compound	space group	functional	electron effective mass m* [m₀]
tetragonal HfO₆SnSr₂	I4/m	LDA	0.39